[ωB97M-V/SMD//B3LYP-D4 with 12 explicit outer waters plus a DLPNO-CCSD(T) correction found without them] deprotonation of aqueous [In(C₃H₄N₂)(H₂O)₅]³⁺ to give [In(C₃H₄N₂)(OH)(H₂O)₄]²⁺ and H⁺, ligand, in any protonation state: pyrazole (remark: the same calculation in ωB97M-V/SMD missed its lab check; the method's mean absolute error on like measurements is 1.9 log units; a structure keeps a stray imaginary mode): −log Ka at 25 °C = 1.2
[rev-vdW-DF2] otherwise hydrogen-saturated 2×1 silicon (001) surface, band of the rock of SnH3 bonded to Ge (2 modes per cell) at the reacting site after the step SnH4(g) → SnH3* + H* (at the two atoms of one dimer (bare Ge and bare Ge)), 2.4 nm² cell (remark: the product may have lower forms): intensity-weighted centroid of the harmonic frequencies = 358 cm-1